DFT results

Compound	System	Functional	Remark	O 1s binding energy shift without final-state effects, relative to the O average in the defect-free film [eV]	O 1s binding energy shift without final-state effects, relative to the same atom in the absence of the defect [eV]
amorphous InGaZnO4 of low density (4.75 g/cm³)	O atom (bonded to 2 Ga and 1 Zn; to 1 In and 2 Ga without the defect; 3.38 Å from the defect) at an O vacancy (charge 0; the missing O was bonded to 1 In and 2 Zn; nearest metals In at 2.0 Å, Zn at 2.2 Å, Zn at 2.6 Å, Ga at 3.1 Å and Ga at 3.3 Å)	r2SCAN	not checked against measurements; a learned potential made the glass; includes a lasting rearrangement of the glass; with the core hole its sign may differ	0.12	0.48